r2SCAN gives orthorhombic HgO a computed direct gap E<sub>g</sub>^dir of 1.96 eV.